We ran r2SCAN on BaRh2GaSn (I4mm) and found that its bulk modulus is 61 GPa.

We ran r2SCAN on ZrRh2IrB (P4/mmm) and found that its bulk modulus is 249 GPa.

We ran r2SCAN on CoSbP (P21/c) and found that its bulk modulus is 136 GPa.

We ran r2SCAN on Ti3Pd2In3 (P-62m) and found that its bulk modulus is 119 GPa.